Computed values

[r2SCAN+rVV10] OH-terminated amorphous SiO₂ (4.1 OH nm⁻²), C atom (in a molecule with no bond to the surface; bonded to 3 H and C; one of 2 alike) of intact adsorbed SiMe3(NEt2), coverage 0.69 per nm² (remark: one small patch, and a learned potential made the glass; the surface is metastable, as it has a lower form; at best metastable, as a reacted form is lower): bond length d(C-H) = 1.09 Å, r(C-C) = 1.52 Å, height above the topmost non-hydrogen atom of the adsorbate-free surface = 3.5 Å